r2SCAN meta-GGA run on RuMgLaRaO6 [I-4] finished: electron DOS mass m_de = 2.4 m_e, effective density of states in the conduction band at room temperature = 9.3e+19 per cm³, gap to the next-higher conduction band in the same spin channel = 0.22 eV, m_h* = 4.5 m_e, hole density-of-states effective mass = 4.3 m_e, effective density of states for holes at room temperature = 2.2e+20 per cm³
r2SCAN meta-GGA run on ScFe4Si2 [Pnnm] finished: single-crystal elastic constant C44 = 85.2 GPa, single-crystal elastic constant C55 = 123 GPa, single-crystal elastic constant C66 = 106 GPa
r²SCAN+rVV10 run on C7H4N2O2Se [P21] finished: energy above hull (E_hull) = 512 meV/atom, atomisation energy per atom = 5.00 eV per atom, density ρ = 2.03 g/cm³
r²SCAN+rVV10 run on NpCe3Tl4S8 [R-3m] finished: conduction-band effective mass parallel to the ab plane = 7.7 m_e, effective electron mass in the c direction = 6.1 m_e